At the HSE06 level, a nitrogen-on-oxygen substitution neighboring an aluminum-on-hafnium substitution in HfZrO4 (HZO) (Pc) (polar orthorhombic phase, Hf and Zr in alternate (001) planes, charge +3, spin 1/2, on the O site with 2 Hf and 1 Zr at a mean 2.11 Å, about C1 symmetry, nucleus: Zr with 7 O at 2.05 to 2.32 Å, 3.11 Å from the atom with the most spin) (remark: the isotropic part is numerically unsure by about 3 MHz; the isotropic part lacks core polarization) shows a ⁹¹Zr isotropic hyperfine coupling constant of -13.8 MHz.
According to PBEsol on HSE06 geometries, a zirconium-on-hafnium substitution neighboring a tin-on-hafnium substitution in baddeleyite-type hafnium oxide (charge -1, spin 1/2, about C1 symmetry, nucleus: Zr with 7 O at 2.02 to 2.27 Å, part of the defect, 3.87 Å from the atom with the most spin) (remark: this charge is never the stable one; the isotropic part is numerically unsure by about 3 MHz; the isotropic part lacks core polarization) has a ⁹¹Zr isotropic hyperfine coupling constant of -0.17 MHz.
At the PBEsol on HSE06 geometries level, a strontium-on-zirconium substitution neighboring a fluorine-on-oxygen substitution in baddeleyite (zirconia) (charge 0, spin 1/2, on the O site with 3 Zr at a mean 2.09 Å, about C1 symmetry, nucleus: Zr with 7 O at 2.03 to 2.44 Å, 2.05 Å from the atom with the most spin) (remark: this charge is never the stable one; the isotropic part is numerically unsure by about 3 MHz; the isotropic part lacks core polarization) shows a ⁹¹Zr isotropic hyperfine coupling constant of 9.94 MHz.
According to HSE06, a zirconium-on-aluminum substitution neighboring a hafnium-on-aluminum substitution in w-aluminum nitride (charge -1, spin 1/2, about Cs symmetry, nucleus: Zr with 5 N at 2.11 to 2.67 Å, part of the defect and with the most spin) (remark: hardly checked against measurements for such a metal; much of the isotropic part may be the PAW potential's error; the isotropic part is numerically unsure by about 3 MHz; the orbital term is left out, and may be large; the isotropic part lacks core polarization) has a ⁹¹Zr isotropic hyperfine coupling constant of -0.09 MHz.
According to DD-PBE0 on HSE06 geometries, La on Zr's site next to interstitial H in ZrSiO4 (I41/amd) (charge +2, spin 1, about C1 symmetry, nucleus: Zr with 8 O at 2.05 to 2.31 Å, 8.31 Å from the atom with the most spin) (remark: the defect's images may have set the spin's place; the isotropic part is numerically unsure by about 3 MHz; the isotropic part lacks core polarization) has a ⁹¹Zr isotropic hyperfine coupling constant of 5.33 MHz.